{"formula": "additional O atom in a-Ni50Ta50", "case": "averaged over cells", "xc": "r2SCAN on a learned potential's geometries", "remark": "a learned potential made the glass; too high, as those sites weren't relaxed in DFT", "median relative energy of the remaining sites above the ground-state site [eV]": 1.84}